Computed values

Q: What does r²SCAN give for Mg2HF3 (Amm2)?
A: The mean Bader effective charge QB of Mg is 1.77 e, the mean Bader effective charge QB of H is -0.80 e and the mean Bader effective charge QB of F is -0.91 e.